Q: What does PET-OMat-S (machine-learned potential) give for the (100) surface plane of VO2(R) (slab thickness = 9.1 Å)?
A: The surface energy is 1.02 J/m2.